Computed values

HSE06 predicts that TiCuTlSe3 (P21/m) has a calculated density of 6.594 g/cm^3, a mean nearest-neighbour (NN) spacing of 2.596 Å, a unit-cell parameter a of 8.210 Å, a lattice parameter b of 3.743 Å, a cell parameter along the c axis of 9.864 Å and a β (conventional cell) of 113.3 degrees. HSE06 gives Be2Si2BiAs3 (C2) a calculated density of 5.124 g/cm^3, a mean nearest-neighbour (NN) spacing of 2.311 Å, a unit-cell parameter a of 12.22 Å, a lattice parameter b of 5.476 Å, a cell parameter along the c axis of 5.494 Å and a β (conventional cell) of 116.4 degrees. PBEsol predicts that MgZn2Au8 (C2/m) has a calculated density of 15.91 g/cm^3, a mean nearest-neighbour (NN) spacing of 2.717 Å, a unit-cell parameter a of 14.46 Å, a lattice parameter b of 4.019 Å, a cell parameter along the c axis of 6.586 Å and a β (conventional cell) of 109.3 degrees. HSE06 predicts that Sn2PbBaO6 (R32) has a calculated density of 8.186 g/cm^3, a mean nearest-neighbour (NN) spacing of 2.182 Å, a unit-cell parameter a of 5.801 Å, a cell parameter along the c axis of 14.15 Å and a mean bond length between the Pb site and its 3 nearest neighbours of 2.625 Å. PBEsol gives NpAlGa (P3m1) a calculated density of 10.30 g/cm^3, a mean nearest-neighbour (NN) spacing of 2.733 Å, a unit-cell parameter a of 4.740 Å and a cell parameter along the c axis of 11.06 Å. PBEsol gives BiTaK2Se6 (R3) (remark: doubtful: the cells may differ in a second way, such as a distortion that only some of them made, so their differences needn't come from the stated change) a calculated density of 5.441 g/cm^3, a mean nearest-neighbour (NN) spacing of 2.723 Å, a unit-cell parameter a of 7.442 Å, a cell parameter along the c axis of 17.98 Å and a mean bond length between the K site and its 6 nearest neighbours of 3.398 Å. r2SCAN gives AlAuZnTe4 (I-4) a calculated density of 6.281 g/cm^3, a mean nearest-neighbour (NN) spacing of 2.645 Å, a unit-cell parameter a of 5.948 Å, a cell parameter along the c axis of 11.95 Å and a mean bond length between the Au site and its 4 nearest neighbours of 2.692 Å. r2SCAN gives Pd3Ca2As (R-3m) a calculated density of 6.967 g/cm^3, a mean nearest-neighbour (NN) spacing of 2.790 Å, a unit-cell parameter a of 5.563 Å, a cell parameter along the c axis of 12.65 Å and a mean bond length between the Pd site and its 6 nearest neighbours of 2.738 Å. r2SCAN predicts that WHf2C2N (Imm2) has a calculated density of 13.93 g/cm^3, a mean nearest-neighbour (NN) spacing of 2.209 Å, a unit-cell parameter a of 3.203 Å, a lattice parameter b of 4.461 Å, a cell parameter along the c axis of 9.660 Å and a mean bond length between the W site and its 6 nearest neighbours of 2.256 Å. r2SCAN predicts that HfCaN2 (Imma) (C2/m order) has a calculated density of 7.995 g/cm^3, a mean nearest-neighbour (NN) spacing of 2.272 Å, a unit-cell parameter a of 6.555 Å, a lattice parameter b of 9.390 Å and a cell parameter along the c axis of 6.656 Å. PBEsol predicts that AuYSi (P63/mmc) has a calculated density of 8.666 g/cm^3, a mean nearest-neighbour (NN) spacing of 2.671 Å, a unit-cell parameter a of 4.240 Å, a cell parameter along the c axis of 7.729 Å and a mean bond length between the Au site and its 3 nearest neighbours of 2.448 Å. r2SCAN predicts that AlPd6Sb (Cmmm) has a calculated density of 10.65 g/cm^3, a mean nearest-neighbour (NN) spacing of 2.754 Å, a unit-cell parameter a of 5.581 Å, a lattice parameter b of 16.72 Å and a cell parameter along the c axis of 7.891 Å. r2SCAN predicts that ordered LaTiHf0.5Zr0.5Pt2 (C222) has a calculated density of 10.71 g/cm^3, a mean nearest-neighbour (NN) spacing of 2.794 Å, a unit-cell parameter a of 6.388 Å, a lattice parameter b of 10.81 Å, a cell parameter along the c axis of 6.396 Å and a mean bond length between the Ti site and its 4 nearest neighbours of 2.633 Å. r2SCAN gives W2CoPt9 (P4/mmm) a calculated density of 20.05 g/cm^3, a mean nearest-neighbour (NN) spacing of 2.725 Å, a unit-cell parameter a of 3.943 Å, a cell parameter along the c axis of 11.62 Å and a mean bond length between the Co site and its 12 nearest neighbours of 2.772 Å. rVV10 predicts that InSbSe4 (P2/c) has a calculated density of 5.559 g/cm^3 and a mean nearest-neighbour (NN) spacing of 2.628 Å. r2SCAN gives MnZrO4 (P21/c) a calculated density of 5.307 g/cm^3, a mean nearest-neighbour (NN) spacing of 1.923 Å, a unit-cell parameter a of 5.504 Å, a lattice parameter b of 4.674 Å, a cell parameter along the c axis of 5.503 Å and a β (conventional cell) of 111.7 degrees. r2SCAN predicts that In2S (P63/mmc) has a calculated density of 5.596 g/cm^3, a mean nearest-neighbour (NN) spacing of 2.866 Å, a unit-cell parameter a of 3.951 Å, a cell parameter along the c axis of 11.49 Å and a mean bond length between the S site and its 6 nearest neighbours of 2.866 Å. Experimentally, In2S (phase not stated) has a density of 5.87 g/cm³. r2SCAN predicts that GaCu2AuS4 (C2) has a calculated density of 5.681 g/cm^3 and a mean nearest-neighbour (NN) spacing of 2.291 Å. r2SCAN predicts that SnCoCuAg (Pmmm) has a calculated density of 9.818 g/cm^3, a mean nearest-neighbour (NN) spacing of 2.644 Å, a unit-cell parameter a of 3.502 Å, a lattice parameter b of 3.963 Å, a cell parameter along the c axis of 4.253 Å and a mean bond length between the Co site and its 12 nearest neighbours of 2.769 Å. r2SCAN predicts that Hf5Sb4 (I4/m) has a calculated density of 10.08 g/cm^3, a mean nearest-neighbour (NN) spacing of 2.919 Å, a unit-cell parameter a of 10.95 Å, a cell parameter along the c axis of 3.790 Å and a mean bond length between the Sb site and its 6 nearest neighbours of 2.945 Å. PBEsol predicts that Mn3Ge (Pm-3m) (+3% uniaxial strain along [001]) has a calculated density of 8.456 g/cm^3, a mean nearest-neighbour (NN) spacing of 2.510 Å, a minimum distance from Mn to its nearest neighbors of 2.510 Å, a maximum first-shell bond length around manganese of 2.564 Å and a mean lateral strain ε_lat of -1.215 %. r2SCAN predicts that NiLuLiGe (F-43m) has a calculated density of 8.896 g/cm^3, a mean nearest-neighbour (NN) spacing of 2.668 Å, a unit-cell parameter a of 6.161 Å and a mean bond length between the Ge site and its 8 nearest neighbours of 2.668 Å. r2SCAN gives Ga2AgCuSe4 (P1) a calculated density of 5.524 g/cm^3, a mean nearest-neighbour (NN) spacing of 2.405 Å, a unit-cell parameter a of 6.992 Å, a lattice parameter b of 7.030 Å and a cell parameter along the c axis of 8.139 Å. r2SCAN predicts that MnMgO3 (Cmcm) (remark: not the ground state) has a calculated density of 3.128 g/cm^3, a mean nearest-neighbour (NN) spacing of 1.806 Å, a unit-cell parameter a of 5.290 Å, a lattice parameter b of 9.727 Å, a cell parameter along the c axis of 5.250 Å and an average distance from the Mn site to its first coordination shell of 1.681 Å. HSE06 gives ordered Mg0.5Cd0.5MnTe2 (R3m) (remark: not the ground state) a calculated density of 4.656 g/cm^3, a mean nearest-neighbour (NN) spacing of 2.789 Å, a unit-cell parameter a of 4.579 Å, a cell parameter along the c axis of 44.62 Å and a mean bond length between the Cd site and its 4 nearest neighbours of 2.830 Å. r2SCAN predicts that Ta3Co7FeAl (P3m1) has a calculated density of 11.26 g/cm^3, a mean nearest-neighbour (NN) spacing of 2.478 Å, a unit-cell parameter a of 4.791 Å, a cell parameter along the c axis of 7.701 Å and an average distance from the Co site to its first coordination shell of 2.540 Å. r2SCAN predicts that AuHgTa6 (P4/mmm) has a calculated density of 16.95 g/cm^3, a mean nearest-neighbour (NN) spacing of 2.848 Å, a unit-cell parameter a of 3.387 Å, a cell parameter along the c axis of 25.33 Å and a mean bond length between the Hg site and its 14 nearest neighbours of 3.115 Å. r2SCAN predicts that In5P2BiSb2 (R3m) has a calculated density of 5.676 g/cm^3, a mean nearest-neighbour (NN) spacing of 2.694 Å, a unit-cell parameter a of 4.474 Å, a cell parameter along the c axis of 55.10 Å and an average distance from the In site to its first coordination shell of 2.743 Å. r2SCAN predicts that Ru3Ir3W2 (P-3m1) has a calculated density of 18.21 g/cm^3, a mean nearest-neighbour (NN) spacing of 2.671 Å, a unit-cell parameter a of 5.479 Å, a cell parameter along the c axis of 8.750 Å and a mean bond length between the W site and its 12 nearest neighbours of 2.721 Å. r2SCAN predicts that MnCr2PbSe6 (R3) has a calculated density of 6.186 g/cm^3, a mean nearest-neighbour (NN) spacing of 2.555 Å, a unit-cell parameter a of 6.651 Å, a cell parameter along the c axis of 17.66 Å and a mean bond length between the Pb site and its 6 nearest neighbours of 2.915 Å. r2SCAN predicts that GaFeZr2C (P4/mmm) (remark: not the ground state) has a calculated density of 6.725 g/cm^3, a mean nearest-neighbour (NN) spacing of 2.265 Å, a unit-cell parameter a of 4.562 Å, a cell parameter along the c axis of 3.796 Å and a mean bond length between the Zr site and its 2 nearest neighbours of 2.281 Å. PBEsol gives Pt2PdFe4Mn (Pmmm) a calculated density of 12.25 g/cm^3, a mean nearest-neighbour (NN) spacing of 2.618 Å, a unit-cell parameter a of 3.795 Å, a lattice parameter b of 5.244 Å, a cell parameter along the c axis of 5.280 Å and a mean bond length between the Pt site and its 12 nearest neighbours of 2.650 Å.